First-principles data

Within HISS, an O vacancy near the interface of nitrided SiO2 on 4H-SiC(11-20) (interface 1, depth 4.6 Å into a-SiO2, 2 silicon neighbors) (remark: one site in one model; one charge is only metastable; the same calculation in HSE06 missed its lab check) is found to have an E(+1/0) − E_V in terms of the 4H-SiC valence band edge of -0.91 eV.